Computed values

| Compound | Space group | System | Functional | Remark | Result |
|---|---|---|---|---|---|
| zinc-blende SiC | - | Ag substituting for Si, 3C polytype, charge -2, spin 1/2, about C3v symmetry, nucleus: Si with 4 C at 1.82 to 1.90 Å, 4.97 Å from the atom with the most spin, mean of 3 alike | DD-PBE0 on HSE06 geometries | the isotropic part lacks core polarization | ²⁹Si a_iso -3.71 MHz; axial spin-dipolar term b of the ²⁹Si A-tensor (A∥ = a_iso + 2b) -0.83 MHz |
| substitutional Cl at the O site in low-density amorphous InGaZnO₄ (ρ = 5.53 g/cm³) | - | O site with Ga–O = 1.86 Å, Zn–O = 1.96 Å and In–O = 2.11 Å before defect formation | r2SCAN | a learned potential made the glass; not checked against measurements; one site in one model | Fermi level, counted upwards from the conduction band minimum, at which the ion takes two electrons and parts into a neutral O vacancy and a distant ion (charge +1) 0.70 eV |
| cristobalite-like GeSe2 | I-42d | interstitial N | r2SCAN+rVV10 | this charge state isn't settled | Q_Bader(N), q = -3 -1.37 e |
| clean Ni(111) | - | ordered monolayer of the carboxylic acid C11H5F17O2 (R-COOH → RCOO* + ½ H2, R = 1H,1H,2H,2H-perfluorodecyl), grafting density 2.4 molecules/nm², 1 per simulation cell | BEEF-vdW on rev-vdW-DF2 geometries | this kind of calculation missed its lab check; such changes were mostly too negative | work function shift ΔΦ on coating 0.49 eV |
| monoclinic Ga₂O₃ | - | Mg substituting for Ga adjacent to Sn substituting for Ga, charge +1, spin 1/2, on the Ga site with 6 O at a mean 2.00 Å and the Ga site with 6 O at a mean 2.00 Å, about C1 symmetry, nucleus: Mg with 6 O at 1.98 to 2.12 Å, part of the defect, 2.12 Å from the atom with the most spin | HSE06 | - | ²⁵Mg quadrupolar coupling constant C_Q 7.79 MHz; asymmetry of the EFG tensor 0.69; net spin within the atom's Voronoi cell -0.004 electrons; integrated s spin density inside the atomic PAW sphere -0.001 electrons; l = 1 component of the spin population in the atom's PAW sphere -0.001 electrons |
| bare GaN (101̄0) substrate | - | surface N atom (bonded to 3 Ga, and to Al of the adsorbate; 0.1 Å above the adsorbate-free surface's top heavy atom) beside intact adsorbed AlEt3, at a coverage of 1.01/nm² | r2SCAN+rVV10 | at best metastable, as a reacted form is lower | d_min(N–Ga) 1.88 Å; d_max(N–Ga) 1.98 Å; nitrogen–aluminum bond distance to the adsorbate 1.90 Å |
| In on Ta's site in amorphous TaB2 | - | mean over sites | r2SCAN | not checked against measurements; a learned potential made the glass; sites were chosen for an easy hop of the host's atom | impurity–vacancy binding energy with a neighboring V_Ta (positive values mean attraction) 0.51 eV |
| Ta/Al(111) (single adatom, 3% biaxial tensile strain) | - | - | r2SCAN+rVV10 | this method missed its lab check on metal adatoms | adsorption energy relative to the free atom (negative = bound) -4.581 eV |
| the reaction CH3C(C)(CH3)NH2* → CH3C(C)CH3* + NH2* on W(110) | - | - | RPBE//rev-vdW-DF2 | not checked against measurements | reaction energy relative to isolated adsorbed species, without coadsorbate interactions -0.51 eV |
| reaction H2* + Cl* → HCl* + H* on Al-terminated Al3Ta(110) precovered with 8.6 Cl per nm² | - | simulation cell of 1.4 nm² in the surface plane | rev-vdW-DF2 | this method missed its lab check on clean surfaces' barriers; the layer has a lower arrangement that the search missed; the surface itself rearranges; may include a further rebuilding of the surface | ΔE_a,app (covered − clean), with gas-phase reference states 1.00 eV |
| amorphous Ga-Zn-O with Ga:Zn = 5:1 | - | O atom (neighbours Ga at 1.77 Å (which has 4 O), Ga at 1.90 Å (5 O); 3.57 Å from the defect) at an O vacancy holding one H (charge -1; as H on metal; the missing O was bonded to 3 Ga; nearest metals Ga at 1.6 Å, Ga at 2.1 Å, Ga at 2.2 Å, Zn at 3.2 Å and Ga at 3.6 Å) | HSE06 on r2SCAN geometries | such values missed their lab check; a learned potential made the glass; metals trap two of the electrons | oxygen-17 quadrupolar coupling C_Q -6.83 MHz; asymmetry η_Q of the quadrupole coupling tensor 0.29 |
| the aqueous reaction HOCl + SiH2(GeH3)2 → HCl + SiH(OH)(GeH3)2 | - | undissociated molecules at 1 mol/L in pure water, no explicit solvent | ωB97M-V/C-PCM//B3LYP-D4 | checked against only a few measurements | free energy of reaction ΔG_r (T = 25 °C) -317.1 kJ mol⁻¹ |
| InAl₃P₄ | P4̄3m | Pd substituting for Al, ordered alloy | r2SCAN with HSE06 band edges | less sure for a partly filled d or f shell; a charge may not be stable; the host's gap may be too narrow | double donor level (+2/+1) above E_v 0.01 eV; double donor level (+2/+1) below E_c 2.39 eV |
| the intermediate in the aqueous cleavage of the Si-N bond of Si(NHSiH3)(NH2)2-NH2 (a cluster model of silicon nitride) by F⁻ with NH4⁺ | - | 3 further explicit waters, etchant at 1 mol/L, its parts already together, associative path; at this point: adduct | B3LYP-D4/C-PCM | - | Si–N distance to the leaving group 1.999 Å; Si–F distance to the incoming group 1.728 Å; angle between the newly formed bond and the leaving-group bond 179 ° |
| gas-phase reaction CrO₂Cl₂ + HN(CH₃)₂ → CrO₂(N(CH₃)₂)Cl + HCl | - | - | r2SCAN-D4//ωB97X-D3(BJ) | the same calculation in ωB97M-V missed its lab check on transition metals' reaction enthalpies | ΔH_rxn at 298 K -27.0 kJ mol⁻¹ |
| water molecule added to amorphous gallium–zinc oxide (Ga:Zn = 2:1), either intact or as two hydroxyl groups | - | - | HSE06 (relaxed in HSE06) | a learned potential made the glass; not checked against measurements, and a related check on crystals missed | std. dev. over void-side sites of the hydroxyl-pair minus whole-molecule energy 0.37 eV |
| hydroxylated rutile SnO₂(110) with 4.7 terminal OH and 4.7 bridging OH per nm² | - | reaction O-H* + ZnEt2 → O-ZnEt* + C2H6 (first ligand exchange), 1.29 nm² slab cell | r2SCAN+rVV10 | this method missed its lab check on barriers; sensitive to the slab's thickness; the path was followed in a higher electronic state | backward barrier from the adsorbed products 1.44 eV |
| N at the O site near the Al₀.₂₅Ga₀.₇₅N(0001) interface with Al₂O₃ on top | - | depth 0.7 Å in the amorphous Al₂O₃ from interface 1 (Ga-polar (0001) Al₀.₂₅Ga₀.₇₅N/a-Al₂O₃), site with 2 Al and 1 Ga neighbours | HSE06 | one site in one model | total spin magnetisation in charge state +3 0.00 μ_B; shortest bond length of the N atom, to N, charge state +3 1.245 Å; partial charge of the nitrogen atom from intrinsic atomic orbitals, charge state +3 -0.26 e; max. Hirshfeld spin per atom (N, q = +3) 0.15 μ_B |
| Mn/Cu(110) (single adatom, 3% biaxial compression) | - | - | r2SCAN+rVV10 | - | nearest Cu neighbor distance in the transition-state geometry of the most favorable hop 2.38 Å; transition-state height above the clean surface's topmost atom, for the lowest-barrier hop 1.32 Å; Bader charge at the saddle point of the lowest-barrier hop 0.59 e; Hirshfeld spin moment (absolute value) of the diffusing adatom at the top of the lowest hopping barrier 4.69 μ_B |
| initially bare α-Al2O3(0001), after replacing 10.2 O per nm² by S | - | 1.37 nm² cell | r2SCAN+rVV10 | a rebuilt layer, which a real surface needn't reach | mean Bader charge before modification of surface Al bonded to 1 S of the added atoms 2.60 e; mean net atomic charge (Bader) after modification, surface Al with 1 added S neighbors 2.56 e; initial mean bond distance to back-bonded O neighbours, intact bonds, for surface Al that takes up 1 added S 1.908 Å; mean Al–O back-bond length after modification, intact back bonds of surface Al bonded to 1 added S 1.867 Å |
| near-interface C_O plus H in an a-SiO₂/a-InGaZnO₄ stack | - | a-SiO₂ side of interface 1, d = 1.2 Å | HSE06 | one site in one model; the passivant doesn't stay bonded at the defect | total spin magnetisation in charge state +5 0.00 μ_B |
| interstitial H in amorphous In2O3 (in cells of 150 atoms) | - | structure 4, 150 atoms per cell | DD-PBE0 | a learned potential made the glass; the activation energy is too high, to judge by measurements on In-Ga-Zn oxides | effective long-range hopping barrier with the deepest site as energy zero, charge +1 1.35 eV |
| Ru(0001) with 1 ML of H in fcc sites | - | N atom (in C12H33HfN4, which has no bond to the surface; bonded to 2 C and Hf; one of 3 alike) of reacted Hf(NEtMe)4 (turned into C12H33HfN4 (with H from the slab, with no bond to the surface)), at a coverage of 0.63/nm² | r2SCAN on r2SCAN+rVV10 geometries | other products may be lower; the hole is probably overscreened in this small cell | final-state Bader charge of N, including the core-hole charge -1.21 e; adsorbate Bader electron gain in the core-hole state (overstates charge transfer) 0.37 |
| reaction NiCp(NO)* → Ni(cyclo[CCHCHCHCH])(NO)* + H* on Al/Ni-terminated NiAl(110) precovered with 4.3 C2H5 per nm² | - | simulation cell of 0.94 nm² in the surface plane | rev-vdW-DF2 | this method missed its lab check on clean surfaces' barriers; the layer rearranges into a higher form than its reference, and a lower one may exist; the barrier may be too high, as the path starts above the reactants' lowest state | E_a from the adsorbed reactant 1.78 eV |